BiLa3O6(0001) slab in R-3, #148 | r²SCAN | VBM depth below vacuum 3.95 eV
B4Co4MgSc in Pmmn, #59, no spin | r²SCAN | density ρ 5.87 g/cm³ | E_coh per atom 5.30 eV per atom | DOS at the Fermi level 0.416 per eV per atom
Ac2Ge2Tl(110) slab in P4/mbm, #127 | RPBE (remark: on (110), next to Ac and Ge, at a higher saddle than the lowest, with the bond at 1.98 Å) | ETS for N2 dissociation in RPBE 1.429 eV
Ba24O40SiSn7 in I-4m2, #119 | HSE06 | calculated band gap including spin-orbit coupling 3.11 eV | density ρ 6.05 g/cm³ | formation energy with respect to competing phases 95 meV per atom
GaGeHf2(111) slab in P2_1/m, #11 | r²SCAN | surface formation energy 1.56 J m⁻²
Sr2IrO4 in I4/mmm | r²SCAN | density ρ 7.39 g/cm³ | formation energy with respect to competing phases 26 meV per atom | E_coh per atom 5.33 eV per atom | DOS at the Fermi level 0.30 per eV per atom
Eu5O12Ru2 in C2/m, #12 | r²SCAN | equilibrium crystal shape (ECS) elongation 1.17 | ECS flatness 1.1 | dominant facet family's share of the equilibrium crystal shape (ECS) area 43 % | mean specific surface energy of the Wulff polyhedron 1.078 J m⁻² | formation energy at a particle size of 5 nm -2.412 eV per atom | ECS sphericity 0.90
NaSc3Te4(100) slab in I4/mmm, #139 | RPBE | ΔE_N (RPBE) 0.05 eV